First-principles data

Formula  Space group  Functional  Volume [Å³ per atom]
Zn3BeSeTe3  No. 25  r2SCAN  25.5